When C8H15N3O2S [P-1, no. 2] is calculated with r2SCAN+rVV10, the Vzz at the S nucleus is 22.1 ×10²¹ V/m², the (Vxx − Vyy)/Vzz at the S site is 0.80, the abs(CQ) for S is 37.1 MHz and the highest-frequency S NQR line is 20.4 MHz.

We ran r2SCAN+U on Co2FeF6 [P42/mnm] and found that its Vzz at the Co nucleus is -9.65 ×10²¹ V/m², its (Vxx − Vyy)/Vzz at the Co site is 0.08, its abs(CQ) for Co is 98.0 MHz, its highest-frequency Co NQR line is 21.0 MHz, its Vzz at the Fe nucleus is 18.1 ×10²¹ V/m² and its (Vxx − Vyy)/Vzz at the Fe site is 0.25.

We ran r2SCAN+U+rVV10 on MnI2·2H2O [C2/m, no. 12] and found that its Vzz at the Mn nucleus is -5.23 ×10²¹ V/m², its (Vxx − Vyy)/Vzz at the Mn site is 0.04, its abs(CQ) for Mn is 41.7 MHz, its highest-frequency Mn NQR line is 12.5 MHz, its Vzz at the O nucleus is -16.3 ×10²¹ V/m² and its (Vxx − Vyy)/Vzz at the O site is 0.59.

We ran r²SCAN on La2Ni4GaP3 [P-4m2, no. 115] and found that its Vzz at the La nucleus is -5.72 ×10²¹ V/m², its (Vxx − Vyy)/Vzz at the La site is 0.60, its abs(CQ) for La is 28.5 MHz, its highest-frequency La NQR line is 5.88 MHz, its Vzz at the Ga nucleus is -9.91 ×10²¹ V/m² and its (Vxx − Vyy)/Vzz at the Ga site is 0.00.

We ran r²SCAN on Y4Mg3Ag [P4/mmm, no. 123] and found that its Vzz at the Ag nucleus is -3.35 ×10²¹ V/m² and its (Vxx − Vyy)/Vzz at the Ag site is 0.00.

When LaRhSbO [P4/nmm, no. 129] is calculated with r²SCAN, the Vzz at the La nucleus is 8.72 ×10²¹ V/m², the (Vxx − Vyy)/Vzz at the La site is 0.00, the abs(CQ) for La is 43.4 MHz, the highest-frequency La NQR line is 9.31 MHz, the Vzz at the Rh nucleus is 2.42 ×10²¹ V/m² and the (Vxx − Vyy)/Vzz at the Rh site is 0.00.

We ran r2SCAN+rVV10 on La2Ru [C2/m] and found that its Vzz at the Ru nucleus is -9.95 ×10²¹ V/m², its (Vxx − Vyy)/Vzz at the Ru site is 0.58, its abs(CQ) for Ru is 111 MHz and its highest-frequency Ru NQR line is 31.4 MHz.

When Ti3MoB4 [Pm] is calculated with r²SCAN, the Vzz at the Mo nucleus is 2.26 ×10²¹ V/m², the (Vxx − Vyy)/Vzz at the Mo site is 0.33, the abs(CQ) for Mo is 1.20 MHz and the highest-frequency Mo NQR line is 0.353 MHz.

We ran r²SCAN on Cu3CrTe2S2 [Cmm2] and found that its Vzz at the S nucleus is -1.06 ×10²¹ V/m², its (Vxx − Vyy)/Vzz at the S site is 0.79, its abs(CQ) for S is 1.78 MHz and its highest-frequency S NQR line is 0.978 MHz.

When YSe2Cl2 [C2/m, no. 12] is calculated with r2SCAN+rVV10, the Vzz at the Y nucleus is 3.09 ×10²¹ V/m², the (Vxx − Vyy)/Vzz at the Y site is 0.65, the Vzz at the Cl nucleus is 3.75 ×10²¹ V/m², the (Vxx − Vyy)/Vzz at the Cl site is 0.99, the abs(CQ) for Cl is 7.41 MHz and the highest-frequency Cl NQR line is 4.27 MHz.

We ran r2SCAN+U+rVV10 on CsAg2CrCl8 [P-1, no. 2] and found that its Vzz at the Cs nucleus is 6.64 ×10²¹ V/m², its (Vxx − Vyy)/Vzz at the Cs site is 0.31, its abs(CQ) for Cs is 0.551 MHz, its highest-frequency Cs NQR line is 0.117 MHz, its Vzz at the Ag nucleus is -5.25 ×10²¹ V/m² and its (Vxx − Vyy)/Vzz at the Ag site is 0.22.

When Sr2LaPd [P4/nmm, no. 129] is calculated with r²SCAN, the Vzz at the La nucleus is 3.79 ×10²¹ V/m², the (Vxx − Vyy)/Vzz at the La site is 0.00, the abs(CQ) for La is 18.9 MHz, the highest-frequency La NQR line is 4.04 MHz, the Vzz at the Pd nucleus is -4.39 ×10²¹ V/m² and the (Vxx − Vyy)/Vzz at the Pd site is 0.00.

We ran r²SCAN on Hf2Pd2Cu2InGa [P-4m2, no. 115] and found that its Vzz at the Ga nucleus is 0.79 ×10²¹ V/m², its (Vxx − Vyy)/Vzz at the Ga site is 0.00, its abs(CQ) for Ga is 3.28 MHz and its highest-frequency Ga NQR line is 1.64 MHz.

When CaMgPdGe2 [I-4m2, no. 119] is calculated with r²SCAN, the Vzz at the Ge nucleus is -6.89 ×10²¹ V/m², the (Vxx − Vyy)/Vzz at the Ge site is 0.07, the abs(CQ) for Ge is 32.7 MHz and the highest-frequency Ge NQR line is 5.44 MHz.

When C19H15NO2S [P-1, no. 2] is calculated with r2SCAN+rVV10, the Vzz at the N nucleus is -8.41 ×10²¹ V/m², the (Vxx − Vyy)/Vzz at the N site is 0.23, the abs(CQ) for N is 4.16 MHz, the highest-frequency N NQR line is 3.36 MHz, the Vzz at the S nucleus is 5.69 ×10²¹ V/m² and the (Vxx − Vyy)/Vzz at the S site is 0.12.

When Ca4Al3Ge [Pmm2, no. 25] is calculated with r²SCAN, the Vzz at the Ge nucleus is -2.76 ×10²¹ V/m², the (Vxx − Vyy)/Vzz at the Ge site is 0.86, the abs(CQ) for Ge is 13.1 MHz and the highest-frequency Ge NQR line is 2.04 MHz.